DFT results

Q: What does r2SCAN+U give for FO5Ti3 (P-1)?
A: The elastic tensor component C11 is 292 GPa, the elastic tensor component C12 is 163 GPa, the elastic tensor component C13 is 112 GPa, the elastic tensor component C22 is 327 GPa, the elastic tensor component C23 is 109 GPa and the elastic tensor component C33 is 307 GPa.

Q: What does DFT (r2SCAN) give for CCsO3Rb (C2/c)?
A: The elastic tensor component C44 is -0.4 GPa, the elastic tensor component C55 is 5.5 GPa, the elastic tensor component C66 is 21.3 GPa, the elastic tensor component C15 is -6.8 GPa, the elastic tensor component C25 is -3.9 GPa and the elastic tensor component C35 is 0.0 GPa.